AlN (space group Fm-3m), (001) surface, 18.2 Å film by LDA => electron affinity 1.56 eV [observed: AlN (phase not stated): electron affinity 1.9 eV (clean surface, approximate)]